First-principles data

## Mo₃Nb₃CN₅ (P3m1, No. 156), B(C) defect, sublattice concentration 1/4
MACE-MPA-0 (machine-learned potential) results
substitution energy: -0.46 eV

## RhMg₂ (P6̄2m, No. 189), Li(Mg) defect (12-fold site), sublattice concentration 1/18
rVV10 results
remark: doubtful: it includes the strain energy of another functional's geometry
substitution energy: 0.32 eV

## SnSb₂Te₄ (R-3m), Re substitutional on Sn, on 1 of 4 sublattice sites
rVV10 results
substitution energy: 3.23 eV

## thallium(I) phosphate (P6₃, No. 173), Sb(P) defect, sublattice concentration 1/4
r2SCAN+SOC results
remark: doubtful: it includes the strain energy of another functional's geometry
substitution energy: 5.12 eV

## Sc6P2Te3S (P-1), N substituting for P, 1 in 6
r²SCAN results
substitution energy: 0.56 eV

## α-As2Te3 (C2/m), W substituting for As (6-fold site), 1 in 12
r²SCAN results
remark: doubtful: it includes the strain energy of another functional's geometry
substitution energy: 0.81 eV

## c-boron monophosphide, Cu substitutional on B, 1 in 27
SevenNet-0 (machine-learned potential) results
substitution energy: 1.86 eV

## MnCs₃O₃ (P1, No. 1), Rb(Cs) defect (5-fold site), sublattice concentration 1/12
optPBE-vdW results
remark: doubtful: it includes the strain energy of another functional's geometry
substitution energy: 0.03 eV